At the DD-PBE0 + transition-state theory with r2SCAN prefactors level, oxygen vacancy, low-density amorphous InGaZnO4, 5.24 g/cc (168-atom sample no. 1) (remark: a learned potential made the glass; not checked against measurements; corrected for the glass's own relaxation) shows an activation energy Ea for diffusion of the defect with charge +2 between 100 and 400 °C of 1.39 eV and a log10 of the Arrhenius prefactor of the diffusivity in cm²/s for charge +2 between 100 and 400 °C of -2.0. At the r2SCAN+rVV10 level, the band of the twist of SiH2 bonded to two Si (mixed with the wag of SiH2 bonded to two Si; one mode per cell) at the reacting site after the step Si2H6(g) → Si2H5* + H* (at the two atoms of one dimer (bare Si and bare Si)) on bare silicon (001) surface with a 2×1 reconstruction (2.4 nm² cell) (remark: the product may have lower forms) shows a relative contribution of the named vibration to the band of 40 %.